## Zr$_{3}$N$_{2}$S [P6$_{3}$/mmc]
PBEsol results
density of states within about 0.4 eV of the Fermi level: 0.290 states/eV per atom